| crystal | symmetry | theory | calculated optical absorption onset relative to E_g [eV] | photon energy at which the direct absorption coefficient reaches 10 μm⁻¹ [eV] | direct contribution to the absorption coefficient at 589 nm [per μm] | maximum theoretical PV efficiency for a 0.5-micrometer-thick absorber (direct absorption only) [%] |
|---|---|---|---|---|---|---|
| ZnGa2Te2Se2 | C2 | r²SCAN+rVV10 shifted to the HSE06 gap | 0.49 | 2.74 | 0.71 | 16.6 |
| Cu₄NiSi₂S₇ | P1 | r²SCAN shifted to the HSE06 gap | 0.11 | 1.82 | 29 | 27.3 |